Simulation summary

DFT (PBEsol) gives orthorhombic In2GaNAs2 (No. 44) an average volume per atom of 21 Å³/atom.
DFT (PBEsol) gives MgZn3Se4 (Pm) a CBM effective mass of 0.11 m₀.
SevenNet-l3i5 (machine-learned potential) predicts that Ca2IrB (R3m) (remark: without LO-TO splitting) has a highest phonon wavenumber at q = 0 (without LO–TO splitting) of 499 cm⁻¹.
OFR2 predicts that cubic Ca2AgCd (No. 225) has an electronic DOS in a window of about ±0.2 eV centered on the Fermi energy of 0.773 states/eV per atom and an average Fermi velocity of 6.110 10⁵ m/s.